Calculated properties

## Ge3SeS5 (C2)
DFT-PBE results
effective mass of electrons: 0.40 m_0

## WSSe (#160), atomically thin sheet, 3 ML
DFT (r2SCAN) results
remark: doubtful
effective mass of electrons: 0.64 m_0

## In2AlGa5O12 (#1)
DFT-PBE results
effective mass of electrons: 0.23 m_0

## NbVO5 (#10)
DFT-PBEsol results
remark: doubtful: it relaxed to a cell whose proportions differ from the given one's by over 8%
effective mass of electrons: 1.28 m_0

## BiSbSe2Te (#10), atomically thin sheet, thickness 1 layer
PBE+D3(BJ) results
effective mass of electrons: 0.10 m_0

## WS2 (#194)
PBE+D3(BJ) results
effective mass of electrons: 0.50 m_0

## Cd6TeSSe4 (#8)
DFT-PBEsol results
effective mass of electrons: 0.06 m_0

## InGa5P3Sb2As (#6)
DFT-PBEsol results
remark: doubtful: the gap is so narrow that the bands may be inverted
effective mass of electrons: 0.04 m_0

## 3R-MoS2
r2SCAN+rVV10 results
effective mass of electrons: 0.60 m_0
measured: MoS2 (P63/mmc): electron mass 0.85 m_e (approximate, electron-doped surface layer, density of order 1e13 cm-2, ARPES)

## InAlS3 (R3c)
DFT-PBE results
effective mass of electrons: 0.13 m_0

## Ni2Cl3Br (#12)
rev-vdW-DF2 results
remark: doubtful
effective mass of electrons: 1.17 m_0

## Ba3SrAl2Nb2O12 (#107)
DFT-PBEsol results
remark: doubtful
effective mass of electrons: 0.41 m_0